First-principles data

According to PBEsol, Ag2Pd3O8 (Cm) has a formation energy from the elements of -0.32 eV atom⁻¹.
According to r²SCAN+U+rVV10, AlMoO3 (R-3) has a formation energy from the elements of -2.66 eV atom⁻¹.
According to r2SCAN, NaFeGeF7 (Imma) has a formation energy from the elements of -2.68 eV atom⁻¹.
At the r2SCAN level, Ru2Si (Pnma) shows a formation energy from the elements of -0.40 eV atom⁻¹.
At the PBE level, TaNbReB (Amm2) shows a formation energy from the elements of -0.56 eV atom⁻¹.
According to r2SCAN, Pt5CuGa2 (I4/mmm) (no spin) has a formation energy from the elements of -0.48 eV atom⁻¹.
At the r²SCAN+rVV10 level, Ba3Ge2O4Te3 (R3m) shows a formation energy from the elements of -2.04 eV atom⁻¹.
At the PBEsol level, PdSn (Pnma) shows a formation energy from the elements of -0.56 eV atom⁻¹.
According to r²SCAN+U, NaNiF4 (C2) has a formation energy from the elements of -2.29 eV atom⁻¹.
According to r2SCAN, CsLiCd2Te3 (Pmm2) has a formation energy from the elements of -0.87 eV atom⁻¹.
At the r²SCAN+rVV10 level, KTl2CuO2 (Pnnm) shows a formation energy from the elements of -0.85 eV atom⁻¹.
At the r²SCAN+rVV10 level, Cs3Nb4Se12 (Cm) shows a formation energy from the elements of -1.01 eV atom⁻¹.
At the HSE06+D3 level, MnNb2S4 (Pc) shows a formation energy from the elements of -1.34 eV atom⁻¹.
According to r²SCAN+U+rVV10, MnMoO4 (I-4) has a formation energy from the elements of -1.90 eV atom⁻¹. In experiments on MnMoO4 (C2/m), the formation enthalpy is -1192 kJ/mol, or -2.059 eV/atom (298 K).
According to PBEsol, KO3 (I4/mcm) has a formation energy from the elements of -0.69 eV atom⁻¹. Experimentally, KO3 (I4/mcm) has a formation enthalpy of -259.4 kJ/mol (298 K).
According to r²SCAN+rVV10, Au2ReCl6 (P21/c) has a formation energy from the elements of -0.56 eV atom⁻¹.